{"formula": "AgMgInSe3", "sg": "Cm", "xc": "r2SCAN with independent particles and HSE06's gap, at long wavelengths", "long-wavelength birefringence in the independent-particle approximation": 0.034, "static refractive index in the independent-particle approximation": 2.46}
{"formula": "CuCdAlTe3", "sg": "Cc", "xc": "r2SCAN with independent particles and HSE06's gap, at long wavelengths", "long-wavelength birefringence in the independent-particle approximation": 0.047, "static refractive index in the independent-particle approximation": 2.79}
{"formula": "LuAlO3 perovskite", "xc": "r2SCAN with independent particles and HSE06's gap, at long wavelengths", "long-wavelength birefringence in the independent-particle approximation": 0.030, "static refractive index in the independent-particle approximation": 1.92, "observed": "refractive index 1.94 (298 K, Ce-activated)"}
{"formula": "Ba3MnTa2O9", "sg": "P-3m1", "xc": "r2SCAN with independent particles and HSE06's gap, at long wavelengths", "long-wavelength birefringence in the independent-particle approximation": 0.014, "static refractive index in the independent-particle approximation": 2.03}
{"formula": "Cu3MgV4O14", "sg": "P1", "xc": "r2SCAN+U with independent particles and r2SCAN+U's gap, at long wavelengths", "long-wavelength birefringence in the independent-particle approximation": 0.212, "static refractive index in the independent-particle approximation": 2.19}
{"formula": "ZnCo3Fe8O16", "sg": "P1", "xc": "r2SCAN+U with independent particles and r2SCAN+U's gap, at long wavelengths", "long-wavelength birefringence in the independent-particle approximation": 0.034, "static refractive index in the independent-particle approximation": 2.37}
{"formula": "MgHgSe2", "sg": "Pmn21", "xc": "an independent-particle absorption spectrum (r2SCAN, shifted to HSE06's gap)", "long-wavelength birefringence in the independent-particle approximation": 0.062, "polarization-dependent absorption edge shift [eV]": 0.24, "static refractive index in the independent-particle approximation": 2.55, "independent-particle electronic dielectric constant": 6.50, "theoretical offset of the absorption edge above Eg [eV]": 0.13}
{"formula": "Mg2SnGeP4", "sg": "I-4", "xc": "r2SCAN with independent particles and HSE06's gap, at long wavelengths", "long-wavelength birefringence in the independent-particle approximation": 0.044, "static refractive index in the independent-particle approximation": 2.85}
{"formula": "Si2BP", "sg": "P2221", "xc": "r2SCAN with independent particles and G0W0's gap, at long wavelengths", "long-wavelength birefringence in the independent-particle approximation": 0.042, "static refractive index in the independent-particle approximation": 3.25}
{"formula": "MgHg2Cd2Te5", "sg": "I-4m2", "xc": "r2SCAN+rVV10 with independent particles and G0W0's gap, at long wavelengths", "long-wavelength birefringence in the independent-particle approximation": 0.037, "static refractive index in the independent-particle approximation": 2.85}
{"formula": "SrGe2O5", "sg": "Pbam", "xc": "r2SCAN with independent particles and HSE06's gap, at long wavelengths", "long-wavelength birefringence in the independent-particle approximation": 0.066, "static refractive index in the independent-particle approximation": 1.86}
{"formula": "K2Sb4S7", "sg": "C2/c", "xc": "r2SCAN with independent particles and HSE06's gap, at long wavelengths", "long-wavelength birefringence in the independent-particle approximation": 0.354, "static refractive index in the independent-particle approximation": 2.72}
{"formula": "ZnAlSbTe", "sg": "R3m", "xc": "r2SCAN+rVV10 with independent particles and HSE06's gap, at long wavelengths", "long-wavelength birefringence in the independent-particle approximation": 0.028, "static refractive index in the independent-particle approximation": 2.93}
{"formula": "LaCrOTe2", "sg": "Pnma", "xc": "an independent-particle absorption spectrum (r2SCAN, shifted to HSE06's gap)", "long-wavelength birefringence in the independent-particle approximation": 0.538, "polarization-dependent absorption edge shift [eV]": 0.07, "static refractive index in the independent-particle approximation": 3.42, "independent-particle electronic dielectric constant": 11.73, "theoretical maximum solar cell efficiency for a film 50 nm thick [%]": 10.4, "theoretical offset of the absorption edge above Eg [eV]": 0.67}
{"formula": "CuIn3Sb2Te2", "sg": "P-4m2", "xc": "r2SCAN with independent particles and HSE06's gap, at long wavelengths", "long-wavelength birefringence in the independent-particle approximation": 0.074, "static refractive index in the independent-particle approximation": 3.40}
{"formula": "Nd2CdO2Se2", "sg": "P42/nmc", "xc": "r2SCAN with independent particles and HSE06's gap, at long wavelengths", "long-wavelength birefringence in the independent-particle approximation": 0.042, "static refractive index in the independent-particle approximation": 2.40}